Calculated properties

| Formula | System | Theory | Remark | Result |
|---|---|---|---|---|
| N-doped 3C-SiC (F-43m, 4.5×10²⁰ cm⁻³, 0.926% of C sites substituted) | periodic dopants in charge state q = 0, undoped lattice parameters from r2SCAN | r²SCAN | not checked against measurements | mean linear eigenstrain of the cell -0.046 %; dopant lattice expansion coefficient β = (Δa/a)/N -1.03 Å3; calculated band gap change due to dopant-induced lattice strain alone -0.001 eV |
| P-4m2 Si3Ge with 7.5×10²⁰ Te atoms/cm³ occupying 2.08% of the Si positions | ordered alloy, periodic array of neutral dopants, site beside 2 Si and 2 Ge, at the undoped r2SCAN lattice, site symmetry mm2 | r²SCAN | not checked against measurements; another form is close in energy, and other methods may prefer it; rough, as the carriers share unlike valleys | mean linear eigenstrain of the cell 0.300 %; Δc/c upon cell relaxation 0.368 %; relative linear expansion perpendicular to c expected on cell optimization 0.266 %; dopant lattice expansion coefficient β = (Δa/a)/N 3.98 Å3; calculated band gap change due to dopant-induced lattice strain alone 0.015 eV |